Computed values

With r2SCAN with HSE06 band edges, we obtain for substitutional Pb on the C site (Pb_C) in 4H-silicon carbide (P63mc) (site 2b at 1/3 2/3 0.44) a number of unpaired electrons (q = +1) of 1 and a number of unpaired electrons (q = 0) of 0.00.

With r2SCAN+rVV10, we obtain for a neutral Se vacancy (V_Se) in cobalt palladium tantalum selenide (Co2PdTa4Se12) (C2/m) (site 4i at 0.18 0 0.76, Se-rich) an unrelaxed defect formation energy of 2.61 eV and a change in net magnetisation of 0.0 μ_B.

With r2SCAN with HSE06 band edges, we obtain for substitutional Sn on the Bi site (Sn_Bi) in BGO (bismuth germanate) a number of unpaired electrons (q = +1) of 0.00, a number of unpaired electrons (q = 0) of 1 and a number of unpaired electrons (q = -1) of 0.00.

With r2SCAN with HSE06 band edges, we obtain for a native O interstitial (O_i) in potassium sodium beryllium oxide (K2Na4Be2O5) (P42/mnm) (remark: further charges may be stable) a PL band width W(300 K) for hole capture by the -2 state of 0.54 eV.